First-principles data

slab model of the orthorhombic Pca21 HfO2 (111) surface (free-standing, 6 cation layers), P along c, 1 × (+OH⁻ positive face, +H⁺ negative face), 2 Gd-for-Hf substitution and 1 V_O per 45 Å² surface cell, dopants in the first cation layer at the P-head face / one-shot HSE06 on r2SCAN+rVV10 orbitals and geometries (remark: the same calculation in r2SCAN+rVV10 missed its lab check; includes a lasting rearrangement of the host; the doped film is only metastable with the dopants in the middle) / ΔE_seg with respect to the film centre (negative favours segregation): -1.259 eV per Gd
a free-standing (111) film of 6 cation layers cut from cubic (fluorite, Fm-3m) CeO2, 1×2 cell, bare, doped with 2 Gd for Ce and 1 O vacancy per 102 Å² cell, dopants in the outermost cation layer / LDA on r2SCAN+rVV10 geometries (remark: the same calculation in r2SCAN+rVV10 missed its lab check) / ΔE_seg with respect to the film centre (negative favours segregation): -0.187 eV per Gd
a free-standing (111) film of 6 cation layers cut from monoclinic (P21/c) ZrO2, bare, doped with 2 Gd for Zr and 1 O vacancy per 49 Å² cell, dopants in the second cation layer / r2SCAN on r2SCAN+rVV10 geometries (remark: the same calculation in r2SCAN+rVV10 missed its lab check) / ΔE_seg with respect to the film centre (negative favours segregation): -0.584 eV per Gd